First-principles data

When In2GaAlSb2As2 (Pmm2) is calculated with DFT (LDA), the heat of formation is -0.16 eV/atom.
We ran DFT-PBE on BaHfSbBi (R3m) and found that its heat of formation is -0.62 eV/atom.
We ran DFT-PBEsol on Ru2SnSeS2 (Pc) and found that its heat of formation is -0.44 eV/atom.
When TiVO4 (Cmcm) is calculated with DFT (LDA) (remark: doubtful), the heat of formation is -3.01 eV/atom.
When Ta2VC3 (I4/mmm) is calculated with DFT-PBEsol, the heat of formation is -0.59 eV/atom.
We ran MACE-MPA-0+D3(BJ) (machine-learned potential) on Bi3AsSe6 (Cm) and found that its heat of formation is -0.36 eV/atom.
We ran r2SCAN+D3(BJ) on Sn4SeS7 (P3m1) and found that its heat of formation is -0.58 eV/atom.
We ran rVV10 on Zr5GaSn3 (P6_3/mcm) (remark: doubtful: it includes the strain energy of another functional's geometry) and found that its heat of formation is -0.59 eV/atom.
We ran DFT-PBEsol on Mg4SeSTe2 (Pm) and found that its heat of formation is -1.04 eV/atom.
When Ga2Al3P3As2 (Cm) is calculated with PET-OMAD-S (machine-learned potential), the heat of formation is -0.45 eV/atom.
When Al2Ga2P3As (Amm2) is calculated with DFT-PBEsol, the heat of formation is -0.46 eV/atom.
When La4P3N (Pm-3m) is calculated with DFT (LDA) (remark: doubtful: it includes the strain energy of another functional's geometry), the heat of formation is -1.36 eV/atom.
When Si2GeN4 (Fd-3m) is calculated with PBE+D3(BJ) (remark: doubtful: it includes the strain energy of another functional's geometry), the heat of formation is -0.95 eV/atom.
We ran r2SCAN+rVV10 on BiRuO3 (R3c) (remark: doubtful: it includes the strain energy of another functional's geometry) and found that its heat of formation is -1.16 eV/atom.
When CdZnO2 (Pmc2_1) is calculated with SevenNet-l3i5 (machine-learned potential), the heat of formation is -1.21 eV/atom.
When wurtzite AlP (P63mc) is calculated with DFT (LDA), the heat of formation is -0.60 eV/atom. When AlP (cubic, F-43m) is measured, the formation enthalpy is -164.4 kJ/mol (298 K).